Calculated properties

[r2SCAN] Sr3Ca5Ni2S12 (R32), -0.8% biaxial strain in the (11-20) plane: volume = 22 Å³ per atom
[HSE06] Cu2B2S3Se (C2), 42% unlike-species pairs, C2 ordering: volume = 15 Å³ per atom
[r2SCAN] monoclinic FeNbO4 (P2/c), +1% biaxial strain in the (001) plane: maximum first-shell bond length around niobium = 2.187 angstrom, (001) out-of-plane strain = -0.865 %
[r2SCAN+SOC] cubic perovskite PbRbCl3 (Pm-3m): volume = 36 Å³ per atom
[PBEsol] Sr3Ge2O7 (I4/mmm): E_f = -2.5 eV/atom
[HSE06+D3] C17H15NO4 (P1), P = 3 GPa: calculated smallest valence-to-conduction band gap at the same k-point = 3.358 eV
[r2SCAN] Hf2ZrTiO8 (P-42m), +1% biaxial strain in the (001) plane, other dimensions held (remark: doubtful): mh* (harmonic average over directions) = 2.702 m₀
[MACE-MPA-0 (machine-learned potential)] NbO2 (I41/amd), +1.5% equibiaxial strain in (001): energy relative to the unstrained structure = 7.855 meV per atom, avg. in-plane stress (+ = tension) = 6.231 GPa